VCuI2F (space group P2/m); r2SCAN; calculated VBM–CBM gap: 0.27 eV
Zr2GeSiO8 (space group P-4m2), +3% biaxial strain in the (100) plane; LDA; calculated VBM–CBM gap: 4.73 eV